Simulation summary

With DLPNO-CCSD(T)/CBS//B3LYP-D4 plus ωB97M-V/SMD solvation, we obtain for HCl attack on a SiF$_3$-OSiH$_3$ cluster representing SiO$_2$ with Si–O bond rupture in aqueous medium (3 extra explicit H2O, [preassociated etchant] = 1 M, associative mechanism) (remark: this method missed its lab check) a Gibbs energy barrier at 25 °C (largest rise from the reactants or any minimum reached first) of 84.6 kJ/mol and a log10 of the Eyring rate per bond in s⁻¹ (25 °C, 1 mol/L of preassociated etchant) of -2.0.
With HSE06, we obtain for a vacancy of O in beta-Ga2O3 [C2/m] (on the O site with 3 Ga neighbours at a mean 1.91 Å, net spin 1 μB at charge +1 and 0 μB at charge 0, in a metastable form at charge 0) (remark: one charge is never the lowest (negative U); from an extrapolated curve; such barriers missed their lab check, and real ones can be far lower) a classical capture barrier from the configuration-coordinate curves (electron capture at charge +1) of 0.02 eV.
Calculations on the perfect screw dislocation in Si [Fd$\bar{3}$m, #227] (slip vector 1/2⟨110⟩, dislocation line ∥ ⟨110⟩, minimum-energy core of those found, 19 Å between the two cores of the dipole) with dielectric-dependent r²SCAN hybrid on r²SCAN geometries (remark: the same calculation in HSE06 missed its lab check) yield a highest filled level above the bulk valence band (with a bulk gap of 1.14 eV) of 0.18 eV and a lowest empty level above the bulk valence band (with a bulk gap of 1.14 eV) of 0.98 eV.
Calculations on the TS for inward diffusion of C at Ta(110) (C at 1.6 at./nm², between its strongest binding sites 0 to 2.15 Å and 2.15 to 4.3 Å under the surface) with rev-vdW-DF2 yield a height of C above the clean surface's top atoms of -2.81 Å, a distance from C to the nearest Ta of 2.06 Å and a Bader charge of C of -1.60 e.
Calculations on an O atom (bonded to 4 In; 3.83 Å from the defect) at interstitial H (charge -1; as a hydroxyl; nearest metals Ga at 2.4 Å, In at 2.8 Å, In at 3.0 Å, In at 3.1 Å and In at 3.1 Å) in amorphous In-Ga-Zn oxide (In:Ga:Zn = 10:1:1) with LAK on r²SCAN geometries (remark: such values missed their lab check; a learned potential made the glass; metals trap two of the electrons, and in HSE06 such forms are almost never as stable as charge +1; includes a lasting rearrangement of the glass) yield a quadrupole coupling C_Q of ¹⁷O of 2.18 MHz.
Calculations on the gas-phase reaction Ir(EtCp)(CO)2 → Ir(CO)2 + EtCp with a collision-limit estimate on CCSD(T)//PBE0-D3(BJ) (remark: not checked against measurements; spin-orbit coupling is treated only roughly) yield a log10 of an upper bound on the high-pressure rate constant in s⁻¹ (200 °C) of -24.7, a log10 of an upper bound on the high-pressure rate constant in s⁻¹ (300 °C) of -17.0 and a log10 of an upper bound on the high-pressure rate constant in s⁻¹ (400 °C) of -11.5.
With HSE06 ΔSCF on r²SCAN+rVV10 geometries, we obtain for a C atom (bonded to O and 2 C; C-O 1.27 Å, C-C 1.39 to 1.54 Å) of intact adsorbed hexafluoroacetylacetone (enol) on amorphous Al2O3 with 7.2 OH per nm² (coverage 0.90 per nm²) (remark: not checked against measurements; one small patch, and a learned potential made the glass; the surface is metastable, as it has a lower form; less sure, as electrons probably drifted into a level that the hole pulls down) a core-level C 1s binding-energy shift (relative to C bonded to O and 2 C in gaseous Hhfac, 1.31, 1.36 and 1.52 Å from its heavy neighbours) of -0.79 eV.
Calculations on the reaction O-H* + HfCl4 → O-HfCl3* + HCl on OH-functionalized 4H-SiC(0001) with one group on each top-layer Si atom (in-plane cell area 0.98 nm²) with r²SCAN+rVV10 (remark: an unconfirmed saddle; on the hexagonally stacked one of this polytype's two terraces) yield a H-Cl distance at the transition state (a bond that the reaction forms) of 1.67 Å, a Hf-O distance at the transition state (a bond that the reaction forms) of 2.15 Å, a O-H distance at the transition state (a bond that the reaction breaks) of 1.11 Å, a Hf-Cl distance at the transition state (a bond that the reaction breaks) of 3.17 Å and a lower bound on the transition state's imaginary frequency of 54 cm-1.